RbKPb$_2$Sb$_2$ (#156) by PBEsol -> atomic volume 38 Å3/atom
CoPd$_4$Zn (#123) by PBEsol+SOC -> net magnetic moment μ 0.5 μB/atom
Tl$_2$LiAlH$_6$ (#225) by HSE06 -> heat of formation 0.0 eV per atom
TaV$_3$O$_8$ (#148), on the lattice of TaIr3O8 by r²SCAN -> net magnetic moment μ 0.3 μB/atom